| Formula | Symmetry | System | measured | Theory | Remark | Result |
|---|---|---|---|---|---|---|
| WMoS2Se2 | Pmn21, No. 31 | vanadium-on-tungsten substitution, on 1 of 4 sublattice sites | - | r2SCAN+rVV10 | - | lattice parameter a 3.245 Å; b-axis lattice constant 12.76 Å; c-axis length 5.610 Å; average bond length at the dopant site (6 nearest neighbors) 2.419 Å; volume change per atom -0.876 % |
| Hf3TaRh2 | P4/mmm | - | - | r²SCAN | - | lattice parameter a 3.275 Å; c-axis length 10.09 Å; D_calc 14.15 g/cc; mean NN distance 2.837 Å; shortest interatomic distance 2.784 Å |
| GaS | R-3m, No. 166 | chromium-on-sulfur substitution (CrS), doped with 7.14% chromium | - | rVV10 | - | lattice parameter a 3.661 Å; c-axis length 22.57 Å; average bond length at the dopant site (3 nearest neighbors) 2.703 Å; volume change per atom -2.823 % |
| CdSe | Pmmn, No. 59 | phosphorus-on-selenium substitution (PSe) (site 1 of 2), on 1 of 12 sublattice sites | - | r²SCAN | - | lattice parameter a 4.343 Å; b-axis lattice constant 13.46 Å; c-axis length 6.351 Å; average bond length at the dopant site (4 nearest neighbors) 2.499 Å; volume change per atom -1.484 % |
| Ba5La3S8 | R-3m, No. 166 | cesium-on-barium substitution (CsBa) (site 2 of 3), on 1 of 10 sublattice sites | - | r²SCAN | - | lattice parameter a 8.733 Å; c-axis length 21.88 Å; average bond length at the dopant site (6 nearest neighbors) 3.253 Å; volume change per atom 1.534 % |
| Sc2SiTe | R-3m, No. 166 | - | - | r²SCAN | - | lattice parameter a 3.991 Å; c-axis length 20.14 Å; D_calc 4.402 g/cc; mean NN distance 2.790 Å; average distance between Te and its 6 nearest neighbours 2.991 Å |
| Fe2Si | P-3m1 | Ge substituting for Si, 1 in 12 | - | GGA-PBEsol | - | lattice parameter a 3.892 Å; c-axis length 4.787 Å; average bond length at the dopant site (8 nearest neighbors) 2.409 Å; volume change per atom 0.666 % |
| Rh8Pt3 | C2/m, No. 12 | - | - | r²SCAN | - | lattice parameter a 8.588 Å; b-axis lattice constant 3.837 Å; c-axis length 9.781 Å |
| YAlCO | R-3m | As substituting for C, 1 in 8 | - | r²SCAN | - | lattice parameter a 3.510 Å; c-axis length 30.96 Å; average bond length at the dopant site (3 nearest neighbors) 2.404 Å; volume change per atom 3.018 % |
| Ga7P3As2Sb2 | Cm, No. 8 | - | - | r²SCAN | - | lattice parameter a 17.57 Å; b-axis lattice constant 4.037 Å; c-axis length 9.880 Å; β angle of the conventional unit cell 112.1 deg |
| HgTe | F-43m, No. 216 | silicon-on-tellurium substitution (SiTe), on 1 of 27 sublattice sites | - | r²SCAN | - | lattice parameter a 6.548 Å; average bond length at the dopant site (4 nearest neighbors) 2.474 Å; volume change per atom -1.298 % |
| Na2GeSe3 | P21/c, No. 14 | arsenic-on-selenium substitution (AsSe) (site 2 of 3), on 1 of 24 sublattice sites | - | HSE | - | lattice parameter a 7.189 Å; b-axis lattice constant 16.30 Å; c-axis length 6.098 Å; average nearest-neighbor distance at the doped site 2.363 Å; volume change per atom 0.264 % |
| TiNb2Ga4 | I4/mmm, No. 139 | - | - | r²SCAN | - | lattice parameter a 6.488 Å; c-axis length 5.533 Å |
| Ga2AlP3 | Pm | Sn substituting for Al (site 1 of 2), 1 in 4 | - | r²SCAN | - | lattice parameter a 6.732 Å; b-axis lattice constant 3.898 Å; c-axis length 9.494 Å; average bond length at the dopant site (4 nearest neighbors) 2.529 Å; volume change per atom 1.952 % |
| MnCoSn4 | C2/m | Ni substituting for Co, 1 in 4 | - | r²SCAN | doubtful | lattice parameter a 9.162 Å; b-axis lattice constant 11.63 Å; c-axis length 6.487 Å; average bond length at the dopant site (10 nearest neighbors) 2.810 Å; volume change per atom 0.738 % |
| Cd6SeTe5 | R3, No. 146 | aluminum-on-cadmium substitution (AlCd) (site 4 of 4), on 1 of 12 sublattice sites | - | r²SCAN | - | lattice parameter a 7.974 Å; c-axis length 22.39 Å; average bond length at the dopant site (4 nearest neighbors) 2.666 Å; volume change per atom 0.037 % |
| ScPtAgZn | F-43m, No. 216 | - | - | r²SCAN | - | lattice parameter a 6.420 Å; D_calc 10.38 g/cc; mean NN distance 2.780 Å; shortest interatomic distance 2.780 Å |
| Ti4C3Ge | P63/mmc | Hf substituting for Ti (6-fold site), 12.5% Hf | - | r²SCAN | - | lattice parameter a 3.121 Å; c-axis length 22.89 Å; average bond length at the dopant site (6 nearest neighbors) 2.284 Å; volume change per atom 2.829 % |
| Nb4W2C5 | C2, No. 5 | phosphorus-on-carbon substitution (PC) (site 4 of 5), on 1 of 15 sublattice sites | - | r²SCAN | - | lattice parameter a 5.487 Å; b-axis lattice constant 9.532 Å; c-axis length 5.424 Å; average bond length at the dopant site (6 nearest neighbors) 2.386 Å; volume change per atom 2.649 % |
| Sc2Ni3Sn2 | Cm, No. 8 | - | - | r²SCAN | - | lattice parameter a 7.566 Å; b-axis lattice constant 4.363 Å; c-axis length 7.546 Å; D_calc 7.123 g/cc; mean NN distance 2.648 Å; average distance between Sn and its 7 nearest neighbours 2.726 Å |
| SrGeP2O8 | C2/m | Sn substituting for P, 1 in 8 | - | HSE | - | lattice parameter a 8.007 Å; b-axis lattice constant 5.190 Å; c-axis length 7.296 Å; average bond length at the dopant site (4 nearest neighbors) 1.925 Å; volume change per atom 2.176 % |
| B5N2P2As | I-4m2, No. 119 | silicon-on-boron substitution (SiB) (next to 2 N), on 1 of 25 sublattice sites | - | r²SCAN | - | lattice parameter a 3.035 Å; c-axis length 21.30 Å; average bond length at the dopant site (2 nearest neighbors) 1.864 Å; volume change per atom 1.809 % |
| Sr3Ta4O12 | Im-3 | Ca substituting for Sr, 1 in 6 | - | r²SCAN | - | lattice parameter a 7.967 Å; average bond length at the dopant site (12 nearest neighbors) 2.778 Å; volume change per atom -0.779 % |
| Ra2MgSb2 | Ibam, No. 72 | - | - | HSE | - | lattice parameter a 7.609 Å; b-axis lattice constant 14.70 Å; c-axis length 7.200 Å |
| Ti5RuFe4 | P4/mmm | Hf substituting for Ti (site 1 of 3), 1 in 20 | - | r²SCAN | - | lattice parameter a 2.978 Å; c-axis length 14.87 Å; average bond length at the dopant site (8 nearest neighbors) 2.611 Å; volume change per atom 0.984 % |
| SrAu2Ag2 | I4/mmm, No. 139 | indium-on-silver substitution (InAg), on 1 of 10 sublattice sites | - | r²SCAN | - | lattice parameter a 4.190 Å; c-axis length 13.01 Å; average bond length at the dopant site (8 nearest neighbors) 2.904 Å; volume change per atom 0.797 % |
| Pb5SSe4 | P-1, No. 2 | - | - | HSE | - | lattice parameter a 4.334 Å; b-axis lattice constant 7.506 Å; c-axis length 9.693 Å; D_calc 7.984 g/cc; mean NN distance 3.040 Å; average distance between S and its 6 nearest neighbours 3.014 Å |
| HfFe4Pt | F-43m | Ta substituting for Hf, 1 in 4 | - | GGA-PBEsol | - | lattice parameter a 6.724 Å; average bond length at the dopant site (16 nearest neighbors) 2.799 Å; volume change per atom -1.232 % |
| Sb12P2Se14Te7 | R3 | far pair | - | r2SCAN+D3(BJ) | - | lattice parameter a 10.77 Å; c-axis length 29.81 Å; minimum distance between the two phosphorus atoms 5.465 Å |
| SrHg3 | P63/mmc, No. 194 | - | a = 6.906, c = 5.106 Å (Ni3Sn type) | r²SCAN | - | lattice parameter a 6.997 Å; c-axis length 5.167 Å |
| BGe5N8 | P1 | far pair | - | r²SCAN | - | lattice parameter a 5.792 Å; b-axis lattice constant 7.964 Å; c-axis length 8.007 Å; minimum distance between the two boron atoms 4.446 Å |
| Ca2ZnSi2O7 | P-421m, No. 113 | - | a = 7.85, c = 5 Å (hardystonite, X-ray diffraction) | r²SCAN | - | lattice parameter a 7.824 Å; c-axis length 4.999 Å |